vdW-DF-cx gives a nanosheet of WFeO<sub>4</sub>Cl (space group P4/nmm) (1L) (remark: not the ground state) an ionization potential of 7.32 eV. r²SCAN gives the CdSr<sub>2</sub>O<sub>3</sub> (10-10) surface (space group P-3m1) (12.3 Å thin film) an ionization potential of 4.01 eV.